At the optB88-vdW level, V3Te (space group Pm-3m) shows a density of states within about 0.2 eV of the Fermi level of 0.952 states/eV per atom and a mean Fermi velocity of 2.770 10⁵ m/s.

At the DFT (LDA) level, Zr2Co2Au (space group Immm) shows a magnetic moment of 0.0 μB/atom.

At the HISS level, ZnGaAl (space group F-43m, #216) shows a lowest optical phonon at the zone centre (negative if imaginary) of 159.8 cm⁻¹.

According to DFT-HSE06, NaSr2InI2Br4 (space group P1) has a calculated band gap of 4.1 eV.

At the DFT-PBEsol level, HgAsP (space group R3m, #160) shows an elastic constant C44 of 3.62 GPa and a Poisson's ratio (Hill average) of 0.289.

According to SCAN, Mn2PtSn (space group F-43m) (remark: not the ground state) has a formation energy of -0.3 eV/atom.

At the DFT-HSE06 level, BiGaO3 (space group Cm, #8) shows a calculated band gap of 3.4 eV.

According to DFT-r2SCAN, VMnGa (space group I4mm) has a volume of 12 Å³/atom.

At the RPA@r2SCAN level, Ca2CdTeO6 (space group R3, #146) shows a formation energy of -2.2 eV/atom.

According to DFT-HSE06, B3PAsSb (space group P3m1) (-0.8% uniaxial strain along [0001]) has a calculated band gap of 1.1 eV.

At the DFT-r2SCAN level, beta-HfMo2O8 (space group C2/c, #15) (-1% biaxial strain in the (001) plane) shows an energy relative to the unstrained cell of 1.733 meV/atom and a mean in-plane stress, positive in tension of -2.192 GPa.

According to PBEsol+DMFT, Ba2Rh4Ga2AsP (space group Amm2, #38) has a calculated band gap of 0.0 eV.

According to DFT-HSE06, Co4HfNbSi4 (space group Cmmm, #65) (+2.4% uniaxial strain along [100], other dimensions held) has a density of states within about 0.2 eV of the Fermi level of 0.310 states/eV per atom, an energy relative to the unstrained cell of 9.315 meV/atom and a uniaxial stress, positive in tension of 9.419 GPa.

According to vdW-DF-C09, LaAuOSe (space group P4/nmm) has an electron effective mass of 0.18 m_e.

At the DFT-r2SCAN level, alpha-Ge3N4 (+2.4% uniaxial strain along [11-20]) shows a static dielectric constant of 9. Measurements on Ge3N4 (phase not stated) find a static permittivity of 6.5 (film).

According to DFT-PBEsol, LaNiPdAs2 (space group I-4m2, #119) (+1% biaxial strain in the (110) plane) has a density of states within about 0.2 eV of the Fermi level of 0.400 states/eV per atom, an energy relative to the unstrained cell of 1.721 meV/atom and a mean in-plane stress, positive in tension of 1.518 GPa.